Computed values

Compound	Symmetry	Method	Result
MnIn3Br5	I4/mcm, tetragonal	r²SCAN+U+rVV10	largest magnetic moment from the spin density integrated over an atomic sphere 4.41 μ_B
Ta4Nb2Si3C3	C2/c, monoclinic	r2SCAN meta-GGA	Ta 5d PDOS per atom integrated over occupied states 4.0; centroid of the occupied Ta 5d PDOS (E_F = 0) -3.77 eV; Nb 4d PDOS per atom integrated over occupied states 4.2; centroid of the occupied Nb 4d PDOS (E_F = 0) -3.54 eV; Si 3p PDOS per atom integrated over occupied states 2.8; centroid of the occupied Si 3p PDOS (E_F = 0) -3.54 eV
Zr10Si3Sb3	P-62m, hexagonal	r2SCAN meta-GGA	formation enthalpy -0.80 eV/atom
In4AsS3	I4/mmm, tetragonal	r2SCAN meta-GGA	average Bader volume of In 19.1 Å3; average Bader volume of As 26.4 Å3; average Bader volume of S 25.2 Å3
Sc3Hf2Si4	P4_12_12, tetragonal	r2SCAN meta-GGA	B_0 119 GPa
Li6MnFe2O6	C2/m, monoclinic	r²SCAN+U	site-projected magnetic moment of Mn -4.17 μ_B; site-projected magnetic moment of Fe 3.41 μ_B
La3Ge4	Cmcm, orthorhombic	r2SCAN meta-GGA	interband ε_2 at 3 eV 15; interband ε_2 at 5 eV 8.8
LaZn5Al7	Imm2	r2SCAN meta-GGA	interband ε_2 at 0.5 eV 211; interband ε_2 at 0.75 eV 116; interband ε_2 at 1 eV 87; interband ε_2 at 1.25 eV 60; interband ε_2 at 1.5 eV 44; interband ε_2 at 2 eV 24